According to LAK on r2SCAN geometries, an O atom (bonded to 3 Ga; 2.81 Å from the defect) at interstitial H (charge -1; as a hydroxyl; nearest metals Ga at 2.4 Å, Zn at 2.5 Å, Zn at 2.5 Å, Ga at 2.6 Å and Ga at 2.7 Å) in amorphous gallium-zinc oxide (5:1 Ga:Zn) (remark: such values missed their lab check; a learned potential made the glass; metals trap two of the electrons; includes a lasting rearrangement of the glass) has a C_Q(¹⁷O) of 5.48 MHz.